When HgCo5F12 (Cmmm) is calculated with PBE+U, the largest atomic spin magnetic moment is 2.810 μB. We ran r²SCAN on InGa3AlSb5 (Imm2) (-1.2% equibiaxial strain in (001)) and found that its calculated minimum direct energy gap is 0.253 eV. When GaCrO3 (R3c) is calculated with DFT-LDA, the net magnetic moment μ is 0.6 μB per atom. When CdHfO3 (Cm) is calculated with B3LYP, the calculated energy band gap is 3.9 eV. When FeCoB2 (I-4m2) (-1.5% biaxial strain in the (001) plane) is calculated with GGA-PBE, the N(E) within ~0.2 eV of EF is 0.518 states/eV per atom, the spin polarization near EF is -46.02 %, the largest atomic spin magnetic moment is 1.573 μB, the E_strain is 5.943 meV/atom and the ⟨σ∥⟩ (tension positive) is -7.792 GPa. Experimentally, unstrained TiO2 (anatase, I41/amd) has a hole mass of 0.8 m_e (298 K). When TiO2 (Fd-3m) (-0.75% biaxial strain in the (110) plane) is calculated with GGA-PBEsol (remark: doubtful), the hole eff. mass (directional harmonic avg.) is 1.277 m_0. We ran SevenNet-l3i5 (machine-learned potential) on RuIr2NbO8 (Cmm2) (+1% biaxial strain in the (001) plane, other dimensions held) and found that its E_strain is 2.975 meV/atom and its ⟨σ∥⟩ (tension positive) is 4.146 GPa. We ran DFT-LDA on SiTeO4 (Cmmm) (remark: doubtful: the gap is so narrow that the bands may be inverted) and found that its me* is 0.97 m_0. We ran GGA-PBEsol on HfZrC2 (R-3m) (-3.6% biaxial strain in the (0001) plane) and found that its N(E) within ~0.2 eV of EF is 0.145 states/eV per atom, its E_strain is 56.61 meV/atom and its ⟨σ∥⟩ (tension positive) is -21.20 GPa. When CdZn5O6 (Cm) (+1.2% equibiaxial strain in (100)) is calculated with DFT-LDA, the a is 16.77 Å, the lattice parameter b is 3.263 Å, the c-axis lattice parameter is 5.693 Å, the ρ_calc is 6.066 g/cc, the average nearest-neighbor distance ⟨dNN⟩ is 1.966 Å and the shortest O–neighbor distance in the first coordination shell is 1.921 Å. When Au3Mg2 (P-3m1) is calculated with GGA-PBE (remark: doubtful: it includes the strain energy of another functional's geometry), the ΔEf is -0.4 eV per atom. We ran SevenNet-l3i5 (machine-learned potential) on Ta2NbPAs2 (Pm) and found that its ΔEf is -0.3 eV per atom.